First-principles data

arsenopyrite-type RhP2 (No. 14), (100) face, 10.6 Å thick film / DFT (PBEsol) / surface energy: 1.3 J/m2
Pd5Se (C2/m), (010) surface, 6.5 Å film / HISS (remark: doubtful: it includes the strain energy of another functional's geometry) / surface energy: 1.0 J/m2
cobalt titanium sulfide CoTi2S4 (No. 12), (001) face, 15.3 Å thick film / SevenNet-l3i5 (machine-learned potential) / surface energy: 1.3 J/m2
BaCa (P4/nmm), (100) surface, 7.0 Å film / hybrid DFT (HSE06) (remark: doubtful: it includes the strain energy of another functional's geometry) / surface energy: 0.4 J/m2
yttrium zirconium antimonide Y5ZrSb6 (No. 12), (010) face, 6.4 Å thick film / DFT (r2SCAN) / surface energy: 1.2 J/m2
V-Ru compound V3Ru (No. 63), (001) face, 6.3 Å thick film / DFT (PBEsol) / surface energy: 3.2 J/m2
Y3As2Bi (No. 164), (10-10) face, 7.2 Å thick film / DFT (r2SCAN) / surface energy: 1.6 J/m2
In3Al2Sb5 (Imm2), (100) surface, 9.0 Å film / DFT (PBEsol) / surface energy: 0.5 J/m2